compound	system	theory	remark	size of the quadrupole coupling C_Q of ¹⁷O (mean over 33 sites) [MHz]	size of the quadrupole coupling C_Q of ¹⁷O (lowest of 33 sites) [MHz]	size of the quadrupole coupling C_Q of ¹⁷O (highest of 33 sites) [MHz]	scatter (1σ) of the size of the quadrupole coupling C_Q of ¹⁷O (over 33 sites) [MHz]	size of the quadrupole coupling C_Q of ¹⁷O (mean over the 4 sites where it's bonded to 1 Ga and 1 Zn) [MHz]	size of the quadrupole coupling C_Q of ¹⁷O (mean over the 4 sites where it's bonded to 2 In and 1 Zn) [MHz]
amorphous InGaZnO4 generated with a cooling rate of 3 K/ps	hydroxyl's O at interstitial H (charge -1; with two electrons trapped on metals)	HSE06 on r²SCAN geometries	such values missed their lab check; a learned potential made the glass; some sites may ionize in a larger cell; some sites aren't minima in HSE06; most sites include a lasting rearrangement of the glass; most sites are probably less stable than at charge +1	5.64	3.16	7.66	1.14	6.30	4.82